Computed values

RbAg(NO3)F (P-6m2) by r2SCAN -> mass per unit volume 3.95 g cm⁻³, energy relative to the most stable decomposition products 33 meV atom⁻¹, cohesive energy (E_coh) 3.60 eV atom⁻¹
A15 Nb3Ga (Pm-3n) by r2SCAN -> formation enthalpy -0.24 eV atom⁻¹